Computed values

Within transition-state theory on rev-vdW-DF2//r²SCAN+rVV10, the reaction O-H* + MoOF4 → O-MoOF3* + HF at a full inhibitor layer of (dimethylamino)trimethylsilane (bound by SiMe3(NMe2) + H* → SiC3H9* + C2H7N; 2.8 per nm²), less one molecule per cell, on amorphous SiO2 with 4.1 OH per 100 Å² of surface (A = 1.45 nm², P = 10 Pa) (remark: not checked against measurements; one patch of a glass that a learned potential made; the slab has a lower form; with estimated vibrations) is found to have an activation energy of the reaction from the adsorbed state, from the local Arrhenius slope at 400 °C of 0.96 eV, a base-10 logarithm of the unimolecular rate constant from the adsorbed state in s⁻¹ at 400 °C of 6.1, a log10 of the reverse rate constant in s⁻¹ at 400 °C of 8.6, a −k_B d ln k_des/d(1/T) of the gaseous product at 400 °C of 0.54 eV, a log10 of the desorption rate constant of the gaseous product in s⁻¹ at 400 °C of 11.1 and a log10 of the reaction probability at 400 °C of -6.5.
Within transition-state theory on ωB97M-V//r²SCAN+rVV10, the reaction [C5H7O2]* + Hf(MeCp)2Me(OMe) → Me* + [C5H7O2]Hf(MeCp)2(OMe)* (Hf(MeCp)2Me(OMe) = methoxo(methyl)bis(methylcyclopentadienyl)hafnium) at a full inhibitor layer of acetylacetone (enol) (bound by Hacac + OH* → C5H7O2* + H2O; 3.3 per nm²) on amorphous HfO2 with 6.7 OH per 100 Å² of surface (A = 1.19 nm², P = 10 Pa) (remark: not checked against measurements; an unconfirmed saddle; one patch of a glass that a learned potential made; with estimated vibrations) is found to have an activation energy of the reaction from the adsorbed state, from the local Arrhenius slope at 250 °C of 2.06 eV, a base-10 logarithm of the unimolecular rate constant from the adsorbed state in s⁻¹ at 250 °C of -9.0 and a log10 of the forward rate per site in s⁻¹ at 250 °C, ignoring the reverse reaction of -16.5.